Calculated properties

HSE06 predicts that the Mg_In-Zn_In complex in bixbyite In2O3 (charge -1, spin 1/2, on the In site with 6 O at a mean 2.18 Å and the In site with 6 O at a mean 2.19 Å, about C1 symmetry, nucleus: In with 6 O at 2.15 to 2.20 Å, 2.17 Å from the atom with the most spin) (remark: this charge is never the stable one; the isotropic part lacks core polarization) has an isotropic ¹¹⁵In hyperfine coupling a of -113 MHz and an axial ¹¹⁵In hyperfine coupling b (A∥ = a + 2b) of -2.90 MHz. HSE06-D3(BJ)//r2SCAN+rVV10 predicts that the etch step (*N)2(*NH)Si(NH2) + HF(g) + HF(g) → (*N)2SiF(NH2)···*NH2 + HF(g) (HF adding across the Si-N back bond (to *NH), with a second HF as the proton's relay) on NH2/NH-terminated a-Si3N4 (4.3 NH2 nm⁻², 4.3 NH nm⁻²) (at the Si that starts bonded to N at 1.71, N at 1.71, N at 1.81 and N at 1.85 Å, 1.16 nm² cell) (remark: not checked against measurements; a proton is already shared or passed in the adsorbed state; one patch of a glass that a learned potential made; one site of one small amorphous model; the surface is metastable, as it has a lower form) has a co-adsorption energy of both molecules before reaction (negative if bound) of -1.78 eV.